DFT results

When a surface O atom (bonded to 6 La; 2.0 Å below the adsorbate-free surface's top heavy atom) beside the adsorbed product of the step MoO2Cl2 → MoO2Cl* + Cl* on bare hexagonal La2O3(0001) (coverage 0.83 per nm²) is calculated with PBEsol ΔSCF on r2SCAN+rVV10 geometries (remark: its lab check passed, but had no case like this; the substrate's O line converged slowly; the product may have lower forms; a little less sure, as it converged slowly), the ΔBE(O 1s) vs. the substrate peak is -0.39 eV.

We ran PBEsol ΔSCF on HSE06 geometries on an O atom (bonded to 2 Si at 1.63 Å with an angle of 130°; 5.9 Å into the amorphous SiO2 from the interface) in a stack of amorphous ZrO2 film on amorphous SiO2 (remark: atoms' shifts narrowly missed their lab check; one small model of the interface; includes this model's interface dipole) and found that its O 1s core-level shift with respect to the mean binding energy in the a-ZrO2 interior is 1.99 eV, its initial-state shift ΔEB of the O 1s level relative to its mean in the interior of the amorphous ZrO2 is 0.22 eV and its final-state part of the O 1s CLS (vs. a-ZrO2 interior mean) is 1.77 eV.

When an O atom (neighbours In at 2.01 Å (which has 5 O), In at 2.08 Å (6 O), In at 2.16 Å (5 O); 2.69 Å from the defect) at an O vacancy (charge +2; the missing O was bonded to 2 In and 2 Zn; nearest metals Zn at 2.2 Å, In at 2.4 Å, In at 2.5 Å, Zn at 2.7 Å and Ga at 3.4 Å) in amorphous In-Ga-Zn oxide (In:Ga:Zn = 3:1:1) is calculated with HSE06 ΔSCF on r2SCAN geometries (remark: not checked against measurements; a learned potential made the glass; without the cell's charged background, about 0.2 eV higher per unit of positive charge), the XPS chemical shift ΔEb of the O 1s level relative to its mean in the defect-free film is -0.18 eV.

When an O atom (neighbours Ga at 1.81 Å (which has 4 O), Zn at 2.01 Å (4 O), In at 2.13 Å (5 O); 2.88 Å from the defect) at an O vacancy (charge 0; the missing O was bonded to 1 In and 2 Ga; nearest metals Ga at 1.5 Å, Ga at 1.7 Å, In at 2.4 Å, In at 3.2 Å and Ga at 3.6 Å) in a-InGaZnO4 (cooling rate 3 K/ps) is calculated with LAK ΔSCF on r2SCAN geometries (remark: not checked against measurements; a learned potential made the glass), the XPS chemical shift ΔEb of the O 1s level relative to its mean in the defect-free film is -0.09 eV.

When an O atom (bonded to 3 Hf at 2.04 to 2.12 Å; 2.7 Å from the defect's centre; 5.1 Å into the amorphous HfO2 from the interface) at an O vacancy (charge +2; 4.2 Å into the amorphous HfO2 from the interface) in a stack of HfO2/Si(001) is calculated with r2SCAN ΔSCF on HSE06 geometries (remark: atoms' shifts narrowly missed their lab check; one small model of the interface; includes a wider rearrangement of the stack; atoms move off their sites; the defect has rebonded away from its first site; not converged with the cell's size), the O 1s BE shift (reference: mean peak position inside the amorphous HfO2, defect absent) is 0.73 eV.

We ran PBEsol ΔSCF on r2SCAN+rVV10 geometries on an O atom (in Cl3MoO; bonded to Mo) of the adsorbed product of the step MoOCl4 → MoOCl3* + Cl* on bare Mo(110) (coverage 0.89 per nm²) (remark: not checked against measurements; the product may have lower forms) and found that its ΔBE(O 1s) vs. O bonded to Mo in MoOCl4(g) (adsorbate-free surface work function Φ added) is -4.64 eV.

We ran r2SCAN ΔSCF on HSE06 geometries on an O atom (bonded to 2 Si at 1.58 to 1.60 Å with an angle of 149°; 4.6 Å into the amorphous Si2N2O from the interface) in a stack of Si2N2O/Si(001) (remark: atoms' shifts narrowly missed their lab check; one small model of the interface) and found that its O 1s core-level shift with respect to the mean binding energy in the a-Si2N2O interior is -0.08 eV.

When an O atom (neighbours Ga at 1.86 Å (which has 5 O), Zn at 1.87 Å (4 O), In at 2.05 Å (5 O); 2.51 Å from the defect) at an O vacancy (charge +2; the missing O was bonded to 2 In and 2 Zn; nearest metals Zn at 2.2 Å, Zn at 2.4 Å, In at 2.5 Å, In at 2.7 Å and Ga at 2.9 Å) in amorphous oxide with a metal composition of In:Ga:Zn = 2:1:1 is calculated with r2SCAN ΔSCF (remark: not checked against measurements; a learned potential made the glass; includes a lasting rearrangement of the glass; without the cell's charged background, about 0.2 eV higher per unit of positive charge), the XPS chemical shift ΔEb of the O 1s level relative to its mean in the defect-free film is 0.11 eV.

We ran HSE06 ΔSCF on r2SCAN geometries on the O atom (of those within 4 Å) whose 1s level changes most at an O vacancy holding one H (charge -1; with two electrons trapped on metals) in a-GaZnO (Ga:Zn = 1:2) (remark: not checked against measurements; a learned potential made the glass; without the cell's charged background, about 0.2 eV higher per unit of positive charge; some sites may ionize in a larger cell; some sites include a lasting rearrangement of the glass; most sites are probably less stable than at charge +1) and found that its average O 1s binding energy shift of 5 sites with respect to the O average in the defect-free film is -0.24 eV, its ΔBE(O 1s) relative to the O mean in the defect-free film (min of 5 sites) is -0.85 eV and its O 1s chemical shift with respect to the average O 1s binding energy in the defect-free film, highest of 5 sites is 0.19 eV.

When an O atom (bonded to 1 Mg at 1.96 Å and 2 Hf at 1.96 to 2.06 Å; bonded to the added Mg; 4.2 Å into the monoclinic HfO2(010) from the electrode's outer plane) at Mg on Hf's site (3.2 Å into the monoclinic HfO2(010) from the electrode's outer plane) in a stack of m-HfO2(010) with TiN(001) top and bottom electrodes and 3.7 additional O atoms per nm² is calculated with LAK ΔSCF on r2SCAN geometries (remark: atoms' shifts narrowly missed their lab check; one small model of the interface; the shift's zero is unsure by a few tenths of an eV), the O 1s XPS chemical shift relative to the average binding energy 3–5.5 Å from the metal electrode in defect-free monoclinic HfO2(010) is -0.79 eV.

We ran r2SCAN ΔSCF on an O atom (of a hydroxyl; neighbours Zn at 2.05 Å (which has 4 O), In at 2.21 Å (6 O), Zn at 2.25 Å (5 O); H at 0.989 Å; 0.99 Å from the defect) at interstitial H (charge -1; as a hydroxyl; nearest metals Zn at 2.0 Å, Zn at 2.2 Å, Zn at 2.6 Å, In at 2.6 Å and Zn at 2.7 Å) in a-InZnO (In:Zn = 1:3) (remark: a learned potential made the glass; it may ionize in a larger cell; metals trap two of the electrons, and in HSE06 such forms are almost never as stable as charge +1; without the cell's charged background, about 0.2 eV higher per unit of positive charge) and found that its XPS chemical shift ΔEb of the O 1s level relative to its mean in the defect-free film is 0.58 eV.

We ran LAK ΔSCF on r2SCAN geometries on an O atom (of a hydroxyl; neighbours Zn at 1.99 Å (which has 5 O), Zn at 2.01 Å (4 O); H at 0.969 Å; 0.97 Å from the defect) at interstitial H (charge -1; as a hydroxyl; nearest metals Zn at 2.4 Å, Zn at 2.5 Å, Zn at 2.8 Å, In at 2.9 Å and Ga at 2.9 Å) in amorphous oxide with a metal composition of In:Ga:Zn = 1:3:2 (remark: a learned potential made the glass; metals trap two of the electrons, and in HSE06 such forms are almost never as stable as charge +1; without the cell's charged background, about 0.2 eV higher per unit of positive charge) and found that its XPS chemical shift ΔEb of the O 1s level relative to its mean in the defect-free film is 0.93 eV.

When an O atom (in C5H9O2; bonded to C, and to Hf of the surface; one of 2 alike) of reacted tBuCOOH (split into C5H9O2 (on Hf) and H (on O)) on hydroxylated monoclinic HfO2(-111) surface (2.3 terminal OH/nm², 2.3 bridging OH/nm²) (surface coverage 0.76 nm⁻²) is calculated with HSE06 ΔSCF on r2SCAN+rVV10 geometries (remark: not checked against measurements; other products may be lower), the core-level O 1s binding-energy shift (relative to O bonded to C in gaseous tBuCOOH) is -0.77 eV.

When an O atom (bonded to Mo, and to 3 W of the surface) of intact adsorbed MoO2Cl2 on clean W(110) surface (surface coverage 0.88 nm⁻²) is calculated with PBEsol ΔSCF on r2SCAN+rVV10 geometries (remark: not checked against measurements; partly dissociated, with a bond stretched by over 18%; at best metastable, as a reacted form is lower), the ΔBE(O 1s) vs. O bonded to Mo in MoO2Cl2(g) (adsorbate-free surface work function Φ added) is -2.19 eV.

When an O atom (of a hydroxyl; neighbours Zn at 2.02 Å (which has 4 O), In at 2.12 Å (5 O); H at 0.978 Å; 0.98 Å from the defect) at interstitial H (charge +1; as a hydroxyl; nearest metals Zn at 2.4 Å, In at 2.4 Å, Zn at 2.6 Å, Ga at 2.7 Å and Zn at 2.9 Å) in amorphous oxide with a metal composition of In:Ga:Zn = 2:2:1 is calculated with LAK ΔSCF on r2SCAN geometries (remark: a learned potential made the glass; without the cell's charged background, about 0.2 eV higher per unit of positive charge), the XPS chemical shift ΔEb of the O 1s level relative to its mean in the defect-free film is 1.49 eV.

When an O atom (bonded to C, and to Si of the surface) of intact adsorbed COS on clean Si-Co-Si trilayer-terminated CoSi2(111) (surface coverage 0.91 nm⁻²) is calculated with RPBE ΔSCF on r2SCAN+rVV10 geometries (remark: not checked against measurements; at best metastable, as a reacted form is lower), the ΔBE(O 1s) vs. O bonded to C in COS(g) (adsorbate-free surface work function Φ added) is -3.64 eV.